Calculated properties

- bimolecular gas-phase exchange Co(CH2CHCH2)(CO)3 + TiCl4 → CoCl(CO)3 + Ti(CH2CHCH2)Cl3: ωB97M-V//ωB97X-D3(BJ) tunneling factor κ from the Eckart model at 100 °C for the triplet pathway's highest transition state 1, tunneling factor κ from the Eckart model at 200 °C for the triplet pathway's highest transition state 1, tunneling factor κ from the Eckart model at 300 °C for the triplet pathway's highest transition state 1, tunneling factor κ from the Eckart model at 400 °C for the triplet pathway's highest transition state 1
- the gas-phase reaction Ru(EtCp)(dmpd) + Si(NH2)4 → Ru(dmpd)(NH2) + Si(NH2)3(cyclo[C(CH2CH3)CHCHCHCH]), second reactant: a molecular model of an amino group; surface modeled: silicon nitride; dmpd: 2,4-dimethylpentadienyl: ωB97M-V//ωB97X-D3(BJ) (remark: another of the model's groups binds in the highest saddle, which may lie too low) transmission coefficient κ (Eckart tunneling, highest TS, 100 °C) 1, transmission coefficient κ (Eckart tunneling, highest TS, 200 °C) 1, transmission coefficient κ (Eckart tunneling, highest TS, 300 °C) 1, transmission coefficient κ (Eckart tunneling, highest TS, 400 °C) 1
- formation of IrH(O)(PF3)3 and N2 from IrH(PF3)3 and N2O by gas-phase O-atom transfer: ωB97M-V//ωB97X-D3(BJ) quantum tunnelling correction factor at 100 °C from the Eckart model for the singlet pathway's highest transition state 1.7, quantum tunnelling correction factor at 200 °C from the Eckart model for the singlet pathway's highest transition state 1.4, quantum tunnelling correction factor at 300 °C from the Eckart model for the singlet pathway's highest transition state 1.2, quantum tunnelling correction factor at 400 °C from the Eckart model for the singlet pathway's highest transition state 1.2
- the gas-phase protolysis Al(C2H5)2Cl + HCl → Al(C2H5)Cl2 + C2H6: ωB97M-V//ωB97X-D3(BJ) transmission coefficient κ (Eckart tunneling, highest TS, 100 °C) 1.2, transmission coefficient κ (Eckart tunneling, highest TS, 200 °C) 1.1, transmission coefficient κ (Eckart tunneling, highest TS, 300 °C) 1.1, transmission coefficient κ (Eckart tunneling, highest TS, 400 °C) 1.1
- gas-phase protolysis Co(EtCp)2 + HCOOH → Co(EtCp)(HCOO) + EtCpH, EtCpH: 1-ethylcyclopentadiene: ωB97M-V//ωB97X-D3(BJ) Eckart tunnelling correction factor at the highest transition state, 100 °C, quartet path 3, Eckart tunnelling correction factor at the highest transition state, 200 °C, quartet path 1.9, Eckart tunnelling correction factor at the highest transition state, 300 °C, quartet path 1.6, Eckart tunnelling correction factor at the highest transition state, 400 °C, quartet path 1.4
- bimolecular gas-phase exchange TaH3F2 + SiH4 → TaH4F + SiH3F: ωB97M-V//ωB97X-D3(BJ) transmission coefficient κ (Eckart tunneling, highest TS, 100 °C) 1, transmission coefficient κ (Eckart tunneling, highest TS, 200 °C) 1, transmission coefficient κ (Eckart tunneling, highest TS, 300 °C) 1, transmission coefficient κ (Eckart tunneling, highest TS, 400 °C) 1
- gas-phase abstraction NbH3Cp2 + NH2 → NbH2Cp2 + NH3: ωB97M-V//ωB97X-D3(BJ) transmission coefficient κ (Eckart tunneling, highest TS, 100 °C) 1, transmission coefficient κ (Eckart tunneling, highest TS, 200 °C) 1, transmission coefficient κ (Eckart tunneling, highest TS, 300 °C) 1, transmission coefficient κ (Eckart tunneling, highest TS, 400 °C) 1